Relaxed structures from a DFT study of HfH(NH2)Cl adsorbed on Hf/N-terminated HfN(100)

They can include metastable forms and reference structures, such as a clean host or a free molecule. Learned potentials proposed many of the starting structures, and made any amorphous part.

A slab (ClH3Hf41N41), relaxed in rev-vdW-DF2 with the first 40 atoms held:
86
Lattice="10.1277 0 0 0 10.1277 0 0 0 25" pbc="T T F"
N 0.01 0 6
Hf 5.074 0 6
N 3.048 1.013 6
Hf 8.112 1.013 6
Hf 1.023 2.026 6
N 6.087 2.026 6
Hf 4.061 3.038 6
N 9.125 3.038 6
N 2.035 4.051 6
Hf 7.099 4.051 6
Hf 0.01 5.064 6
N 5.074 5.064 6
Hf 3.048 6.077 6
N 8.112 6.077 6
N 1.023 7.089 6
Hf 6.087 7.089 6
N 4.061 8.102 6
Hf 9.125 8.102 6
Hf 2.035 9.115 6
N 7.099 9.115 6
Hf 0.01 0 8.265
N 5.074 0 8.265
Hf 3.048 1.013 8.265
N 8.112 1.013 8.265
N 1.023 2.026 8.265
Hf 6.087 2.026 8.265
N 4.061 3.038 8.265
Hf 9.125 3.038 8.265
Hf 2.035 4.051 8.265
N 7.099 4.051 8.265
N 0.01 5.064 8.265
Hf 5.074 5.064 8.265
N 3.048 6.077 8.265
Hf 8.112 6.077 8.265
Hf 1.023 7.089 8.265
N 6.087 7.089 8.265
Hf 4.061 8.102 8.265
N 9.125 8.102 8.265
N 2.035 9.115 8.265
Hf 7.099 9.115 8.265
Hf 8.083 1.008 10.522
Hf 1.043 2.016 10.522
Hf 4.07 3.01 10.527
Hf 7.091 4.04 10.516
Hf 0.012 5.065 10.514
Hf 3.06 6.088 10.517
Hf 6.078 7.115 10.528
Hf 9.109 8.113 10.527
Hf 2.068 9.125 10.529
N 0.014 0.001 10.556
Hf 5.076 0.004 10.637
N 3.047 1.013 10.551
N 6.082 2.02 10.581
N 9.127 3.033 10.565
N 2.041 4.053 10.55
N 5.075 5.062 10.57
N 8.108 6.076 10.557
N 1.023 7.097 10.559
N 4.068 8.104 10.561
N 7.098 9.119 10.554
Hf 0.011 0.002 12.693
Hf 9.138 3.046 12.71
Hf 2.036 4.066 12.691
Hf 5.078 5.063 12.715
Hf 8.118 6.07 12.699
Hf 1.015 7.085 12.701
Hf 3.008 1.048 12.84
N 8.152 1.026 12.786
N 1.005 2.04 12.825
Hf 6.118 2.078 12.84
N 4.046 3.074 12.802
N 7.113 4.069 12.847
N 0.012 5.067 12.839
N 3.045 6.066 12.842
N 6.104 7.064 12.801
Hf 4.04 8.054 12.815
N 9.161 8.09 12.818
N 2.013 9.113 12.809
Hf 7.163 9.092 12.805
N 5.07 10.11 12.843
H 4.199 8.483 14.766
Hf 5.144 0.099 14.932
N 3.187 0.992 15.159
Cl 7.287 9.114 15.5
H 2.436 0.436 15.586
H 3.131 1.936 15.555

A slab (ClH3Hf41N41), relaxed in rev-vdW-DF2 with the first 40 atoms held:
86
Lattice="10.1277 0 0 0 10.1277 0 0 0 25" pbc="T T F"
N 0.01 0 6
Hf 5.074 0 6
N 3.048 1.013 6
Hf 8.112 1.013 6
Hf 1.023 2.026 6
N 6.087 2.026 6
Hf 4.061 3.038 6
N 9.125 3.038 6
N 2.035 4.051 6
Hf 7.099 4.051 6
Hf 0.01 5.064 6
N 5.074 5.064 6
Hf 3.048 6.077 6
N 8.112 6.077 6
N 1.023 7.089 6
Hf 6.087 7.089 6
N 4.061 8.102 6
Hf 9.125 8.102 6
Hf 2.035 9.115 6
N 7.099 9.115 6
Hf 0.01 0 8.265
N 5.074 0 8.265
Hf 3.048 1.013 8.265
N 8.112 1.013 8.265
N 1.023 2.026 8.265
Hf 6.087 2.026 8.265
N 4.061 3.038 8.265
Hf 9.125 3.038 8.265
Hf 2.035 4.051 8.265
N 7.099 4.051 8.265
N 0.01 5.064 8.265
Hf 5.074 5.064 8.265
N 3.048 6.077 8.265
Hf 8.112 6.077 8.265
Hf 1.023 7.089 8.265
N 6.087 7.089 8.265
Hf 4.061 8.102 8.265
N 9.125 8.102 8.265
N 2.035 9.115 8.265
Hf 7.099 9.115 8.265
Hf 8.128 1.004 10.526
Hf 1.027 1.998 10.525
Hf 4.055 3.026 10.524
Hf 7.1 4.048 10.518
Hf 0.019 5.078 10.523
Hf 3.041 6.109 10.531
Hf 6.07 7.097 10.521
Hf 9.156 8.112 10.528
N 0.014 10.124 10.536
Hf 5.046 10.116 10.529
N 3.043 1.009 10.573
N 6.088 2.016 10.555
N 9.132 3.042 10.557
N 2.036 4.052 10.562
N 5.069 5.062 10.555
N 8.109 6.083 10.558
N 1.026 7.093 10.562
N 4.059 8.105 10.557
Hf 2.034 9.111 10.62
N 7.1 9.113 10.555
Hf 6.101 2.029 12.703
Hf 9.123 3.045 12.705
Hf 2.036 4.051 12.708
Hf 5.077 5.05 12.699
Hf 8.099 6.069 12.703
Hf 7.104 9.116 12.696
N 5.096 0.012 12.816
Hf 10.098 0.03 12.81
N 8.094 1.022 12.837
Hf 3.074 1.072 12.805
N 1.02 2.058 12.795
N 7.1 4.049 12.842
N 3.062 6.05 12.812
Hf 0.992 7.028 12.823
N 6.105 7.08 12.824
Hf 4.103 8.078 12.85
N 9.093 8.084 12.8
N 4.066 3.048 12.857
N 0.002 5.048 12.857
N 2.033 9.117 12.851
H 0.21 0.001 14.749
Hf 1.909 9.028 15.019
N 3.946 8.23 15.091
H 4.616 8.865 15.543
H 3.942 7.358 15.637
Cl 1.254 8.845 17.302

A slab (ClH3Hf41N41), relaxed in rev-vdW-DF2 with the first 40 atoms held:
86
Lattice="10.1277 0 0 0 10.1277 0 0 0 25" pbc="T T F"
N 0.01 0 6
Hf 5.074 0 6
N 3.048 1.013 6
Hf 8.112 1.013 6
Hf 1.023 2.026 6
N 6.087 2.026 6
Hf 4.061 3.038 6
N 9.125 3.038 6
N 2.035 4.051 6
Hf 7.099 4.051 6
Hf 0.01 5.064 6
N 5.074 5.064 6
Hf 3.048 6.077 6
N 8.112 6.077 6
N 1.023 7.089 6
Hf 6.087 7.089 6
N 4.061 8.102 6
Hf 9.125 8.102 6
Hf 2.035 9.115 6
N 7.099 9.115 6
Hf 0.01 0 8.265
N 5.074 0 8.265
Hf 3.048 1.013 8.265
N 8.112 1.013 8.265
N 1.023 2.026 8.265
Hf 6.087 2.026 8.265
N 4.061 3.038 8.265
Hf 9.125 3.038 8.265
Hf 2.035 4.051 8.265
N 7.099 4.051 8.265
N 0.01 5.064 8.265
Hf 5.074 5.064 8.265
N 3.048 6.077 8.265
Hf 8.112 6.077 8.265
Hf 1.023 7.089 8.265
N 6.087 7.089 8.265
Hf 4.061 8.102 8.265
N 9.125 8.102 8.265
N 2.035 9.115 8.265
Hf 7.099 9.115 8.265
Hf 8.084 1.005 10.524
Hf 1.027 2.018 10.522
Hf 4.066 3.009 10.526
Hf 7.088 4.031 10.518
Hf 0.009 5.058 10.524
Hf 3.048 6.081 10.515
Hf 6.081 7.111 10.522
Hf 9.106 8.105 10.519
Hf 2.048 9.12 10.517
Hf 5.073 0.005 10.614
N 3.052 1.004 10.591
N 6.085 2.031 10.555
N 9.119 3.028 10.552
N 2.042 4.047 10.56
N 5.071 5.062 10.559
N 8.106 6.069 10.555
N 1.016 7.092 10.551
N 4.064 8.11 10.575
N 7.095 9.119 10.567
N 0.002 10.124 10.565
Hf 9.131 3.041 12.695
Hf 2.022 4.053 12.711
Hf 5.068 5.061 12.697
Hf 8.113 6.066 12.698
Hf 1.003 7.076 12.699
Hf 0.002 10.119 12.709
Hf 3.001 1.016 12.825
N 8.121 1.018 12.803
N 4.048 3.066 12.806
N 7.097 4.064 12.812
N 6.091 7.043 12.795
Hf 4.016 8.055 12.779
N 9.121 8.092 12.844
N 1.986 9.092 12.79
Hf 7.113 9.082 12.82
N 5.084 10.124 12.81
N 1.005 2.019 12.858
Hf 6.082 2.045 12.855
N 0.001 5.056 12.853
N 3.034 6.064 12.851
H 6.743 9.338 14.782
Hf 4.931 10.079 15.03
N 6.063 1.825 15.106
H 7.006 1.722 15.501
H 5.588 2.559 15.639
Cl 3.666 9.427 16.913

A slab (ClH3Hf41N41), relaxed in rev-vdW-DF2 with the first 40 atoms held:
86
Lattice="10.1277 0 0 0 10.1277 0 0 0 25" pbc="T T F"
N 0.01 0 6
Hf 5.074 0 6
N 3.048 1.013 6
Hf 8.112 1.013 6
Hf 1.023 2.026 6
N 6.087 2.026 6
Hf 4.061 3.038 6
N 9.125 3.038 6
N 2.035 4.051 6
Hf 7.099 4.051 6
Hf 0.01 5.064 6
N 5.074 5.064 6
Hf 3.048 6.077 6
N 8.112 6.077 6
N 1.023 7.089 6
Hf 6.087 7.089 6
N 4.061 8.102 6
Hf 9.125 8.102 6
Hf 2.035 9.115 6
N 7.099 9.115 6
Hf 0.01 0 8.265
N 5.074 0 8.265
Hf 3.048 1.013 8.265
N 8.112 1.013 8.265
N 1.023 2.026 8.265
Hf 6.087 2.026 8.265
N 4.061 3.038 8.265
Hf 9.125 3.038 8.265
Hf 2.035 4.051 8.265
N 7.099 4.051 8.265
N 0.01 5.064 8.265
Hf 5.074 5.064 8.265
N 3.048 6.077 8.265
Hf 8.112 6.077 8.265
Hf 1.023 7.089 8.265
N 6.087 7.089 8.265
Hf 4.061 8.102 8.265
N 9.125 8.102 8.265
N 2.035 9.115 8.265
Hf 7.099 9.115 8.265
Hf 8.113 1.01 10.518
Hf 1.032 2.04 10.523
Hf 4.053 3.07 10.531
Hf 7.082 4.058 10.521
Hf 0.041 5.073 10.529
N 1.027 7.085 10.536
Hf 6.059 7.078 10.529
Hf 9.14 8.094 10.526
Hf 2.039 9.087 10.525
Hf 5.068 10.116 10.524
N 0.017 0.003 10.557
N 3.048 1.013 10.562
N 6.081 2.024 10.555
N 9.122 3.045 10.558
N 2.039 4.055 10.56
N 5.072 5.067 10.557
Hf 3.046 6.072 10.62
N 8.112 6.075 10.555
N 4.056 8.098 10.573
N 7.101 9.106 10.555
Hf 0.007 0.006 12.704
Hf 3.048 1.012 12.708
Hf 6.089 2.011 12.699
Hf 9.112 3.031 12.703
Hf 8.117 6.077 12.697
Hf 7.114 9.118 12.703
N 8.112 1.01 12.842
N 4.075 3.011 12.812
Hf 2.005 3.987 12.822
N 7.118 4.042 12.824
Hf 5.115 5.04 12.85
N 10.106 5.046 12.801
Hf 0.983 7.12 12.81
N 6.107 7.101 12.817
N 9.107 8.111 12.837
Hf 4.087 8.162 12.802
N 2.033 9.147 12.795
N 5.079 0.009 12.857
N 1.014 2.008 12.857
N 3.045 6.079 12.852
H 1.234 7.098 14.75
Hf 2.909 5.968 15.018
N 4.956 5.2 15.093
H 5.624 5.842 15.536
H 4.963 4.33 15.643
Cl 2.21 5.699 17.279
